- GaAl3P4 (space group P-43m), interstitial Ag, an ordered alloy, in the growth that favours it most, with chemical potentials relative to the elements of 0 eV for Ag: r2SCAN with HSE06 band edges (remark: a lower state may be missing; not checked against measurements) formation energy with Fermi level at valence band top (charge +1) 0.99 eV, formation energy with Fermi level at valence band top (charge -1) 4.97 eV, formation energy with Fermi level in mid gap 2.15 eV
- bixbyite Dy2O3, interstitial silicon (Si_i), dopant-favourable growth limit, μ_Si − μ_Si(elemental) = 0 eV: r2SCAN with HSE06 band edges (remark: a lower state may be missing; the guest's 4f shell is frozen; not checked against measurements) formation energy with Fermi level at valence band top (charge +1) 0.47 eV
- Al2MgO4 spinel, potassium incorporated on the magnesium sublattice (KMg), optimal growth conditions for doping, K at -2.39 eV and Mg at -5.07 eV on a chemical-potential scale where the pure elements are 0: r2SCAN with HSE06 band edges (remark: not converged with the cell's size; not checked against measurements) formation energy with Fermi level at valence band top (charge +1) 4.51 eV, formation energy with Fermi level at valence band top (charge -1) 6.79 eV, formation energy with Fermi level in mid gap 3.20 eV
- cubic ordered Ga0.75Al0.25P (space group P-43m, #215), interstitial cobalt (Co_i), chemically ordered alloy, growth conditions giving the lowest formation energy, Δμ(Co) = -0.33 eV with respect to elemental Co: r2SCAN with HSE06 band edges (remark: a lower state may be missing; an unsure finite-size correction; not checked against measurements) formation energy with Fermi level at valence band top (charge +3) 1.98 eV
- MgZnSe2 (space group P-4m2), W on Mg's site, an ordered alloy, in the growth that favours it most, with chemical potentials relative to the elements of 0 eV for W and -2.03 eV for Mg: r2SCAN+rVV10 with HSE06 band edges (remark: an unsure finite-size correction; not checked against measurements) formation energy with Fermi level at valence band top (charge +3) 0.29 eV, formation energy with Fermi level at valence band top (charge -3) 13.52 eV